C15H15ClN2O3 (space group P-1) / r2SCAN+rVV10 / field gradient Vzz (Cl): 34.6 ×10²¹ V/m² / field gradient's asymmetry (Cl): 0.18 / quadrupole coupling size (Cl): 68.3 MHz / highest NQR line (Cl): 34.3 MHz
CrFe4Ir (space group F-43m) / r²SCAN / interband ε2 (0.5 eV): 31 / interband ε2 (0.75 eV): 38 / interband ε2 (1 eV): 62 / interband ε2 (1.25 eV): 48 / interband ε2 (1.5 eV): 39 / interband ε2 (2 eV): 22
Sc2La (space group C2/m) / r²SCAN / volume: 29.0 Å³ per atom
Zn4RuSc (space group F-43m) / r²SCAN / colour CIELAB (L*): 81 / colour CIELAB (a*): -4 / colour CIELAB (b*): 0.00 / colour CIELAB (C*): 5